Simulation summary

At the r²SCAN level, Fe3AlSiGe (space group P4/mmm, No. 123) (periodic 1/1 multilayer) shows a D_calc of 7.425 g/cm^3, a mean nearest-neighbour (NN) spacing of 2.397 angstrom, an a of 3.967 angstrom, a c lattice constant of 8.392 angstrom, an average distance from Si to its 8 nearest neighbors of 2.404 angstrom and an average distance from Ge to its 8 nearest neighbors of 2.404 angstrom.
According to r2SCAN+rVV10, MnSeS (space group P3m1, No. 156) (periodic 3/3 multilayer) has a volume per atom of 19.6 Å³ per atom.